[DFT-HSE06] Rh3In4 in #166: density of states N(E) averaged over approximately EF ± 0.4 eV = 0.390 states/eV per atom
[DFT-PBEsol] Sc2NS in P63/mmc, neutral N-on-S antisite, 32-atom cell: density of states N(E) averaged over approximately EF ± 0.4 eV = 0.338 states/eV per atom
[BLYP] ScIrO4 in P21/c: density of states N(E) averaged over approximately EF ± 0.4 eV = 0.585 states/eV per atom
[r²SCAN+rVV10+SOC] Ru3CuAl4 in #47, lead substitutional on aluminum (Pb_{Al}) (next to 6 Al and 8 Ru), 1 in every 16 substituted: density of states N(E) averaged over approximately EF ± 0.4 eV = 0.269 states/eV per atom